crystal; space group; system; theory; remark; result
YInSc2Al2N6; Cm; +4.5% shear strain between [001] and [010]; r2SCAN+D3(BJ); -; theoretical bandgap 1.42 eV
PtSn2Te6; P-3m1; -; rVV10; -; B_0 48 GPa
Al2PSb; R3m; at 1 GPa; hybrid DFT (HSE06); -; theoretical lowest direct bandgap 1.115 eV
Al2GaLaN4; Pmm2; -; r2SCANh; -; theoretical lowest direct bandgap 2.643 eV
AsLaPRu2; I4mm; -; rev-vdW-DF2; -; density of electronic states g(E) within roughly 0.2 eV on either side of the Fermi level 0.512 states/eV per atom
Al2Ga2InN5; Cm; -; DFT-PBEsol; -; "aggregate compressional wave velocity V_P 7.581 km/s; transverse elastic wave velocity in the polycrystal 4.232 km/s; elastic Debye temperature θ_D 617.7 K"
Li3Se2TaTe2; Cmm2; -; hybrid DFT (HSE06); -; ΔH_f -0.98 eV/atom
HfPtS4; P-3m1; +2% (0001) biaxial strain; rVV10; without LO-TO splitting; highest-frequency Γ mode without LO–TO splitting 313 cm-1
Y2Sc2Se3S; Pm; -; DFT (r2SCAN); -; "density of electronic states g(E) within roughly 0.4 eV on either side of the Fermi level 0.366 states/eV per atom; maximum phonon frequency at Γ (simulation cell) 324.1 cm-1; energy of mixing ΔE_mix (reference states: YScSe2 and YScS2, both in space group R3m) -15.02 meV per atom"
K2NaP; F-43m; -; hybrid DFT (HSE06); -; ΔH_f -0.23 eV/atom
PbZrO3; P21/m; -; DFT (r2SCAN); -; maximum phonon frequency at Γ (simulation cell) 651.5 cm-1
SrZn2SiAs; I4mm; -; DFT-PBEsol; -; ΔH_f -0.40 eV/atom